{"compound": "non-crystalline InGaZnO4", "system": "Ga atom (bonded to 4 O; 3.75 Å from the defect) at an O vacancy (charge +2; the missing O was bonded to 2 In, 1 Ga and 1 Zn; nearest metals Zn at 2.5 Å, In at 2.5 Å, Ga at 2.7 Å, In at 2.8 Å and Zn at 3.1 Å)", "method": "HSE06 on r2SCAN geometries", "remark": "such values missed their lab check; a learned potential made the glass", "⁷¹Ga quadrupolar coupling constant C_Q [MHz]": -20.4}